Computed values

Within DFT-PBEsol, Mo2RuNiSi2 in No. 160 is found to have a net magnetic moment of 0.13 μB per atom. Within HSE06+BSE, potassium hexafluorozirconate in No. 189 (on the lattice of K2UF6) is found to have a binding energy of the lowest direct exciton of 2.828 eV, an energy of the lowest bright exciton of 6.167 eV and a refractive index at 589 nm with excitons of 1.574. As measured, unstrained K2ZrF6 (monoclinic, C2/c) has a refractive index of 1.465.